- Rb₂CdF₂Cl₂ (space group I4/mmm), (100)-oriented surface, 11.4 Å thin film: DFT (PBEsol) electron affinity χ 2.51 eV
- RuPt₈ (space group I4/mmm), (110)-oriented surface, 5.9 Å thin film: GAM DOS within ~0.2 eV of E_F 1.763 states/eV per atom
- EuBi₂O₄Br (space group P4/mmm), Ca-for-Eu substitution (CaEu), on 1 of 4 sublattice sites: r2SCAN meta-GGA substitutional energy 2.07 eV
- MoSeTe, Bi-for-Te substitution (BiTe) in a sheet, on 1 of 12 sublattice sites: r2SCAN meta-GGA total spin moment m_s of the cell 1 μ_B, maximum atom-resolved spin moment 0.279 μ_B